Simulation summary

[r²SCAN ΔSCF] amorphous In-Ga-Zn oxide (In:Ga:Zn = 4:1:1), O atom (neighbours Ga at 1.88 Å (which has 5 O), Ga at 1.94 Å (5 O), Zn at 2.13 Å (6 O), In at 2.49 Å (6 O)), defect-free, quenched sample 2 (remark: not checked against measurements; a learned potential made the glass): EB(O 1s) − ⟨EB(O 1s, defect-free film)⟩ = -0.09 eV